Within rev-vdW-DF2, Ti(CH3)2Cp2 adsorbed on Si/Ti-terminated C54-TiSi2(131) (axes a < b < c) is found to have a shortest interfacial C–Ti bond, adsorbate C to surface Ti of 2.43 Å, a longest Ti-C bond length in the adsorbate of 2.42 Å and a longest C-C bond length in the adsorbate of 1.43 Å.